First-principles data

r2SCAN gives substitutional Ga on the Si site at the Si-core 90° Shockley partial in the basal plane of SiC (space group No. 186) (4H polytype, Burgers vector 1/3⟨1-100⟩, line along ⟨11-20⟩, glide plane (0001), core structure: glide set, with the double-period reconstruction, one defect per 12.3 Å of line) a shortest interatomic distance from Ga in the bulk crystal (charge state -1) of 2 Å and a net charge on the gallium atom from Löwdin population analysis, for the bulk defect with total charge -1 of 0.53 e.
r2SCAN predicts that Ga dissolved interstitially in a-SiCN:H with 39% H (in the 0 charge state, mean over the most stable site of each cell) (remark: this method missed its lab check; the glass is a bond-switching model) has a nearest-neighbour distance from Ga of 1.70 Å.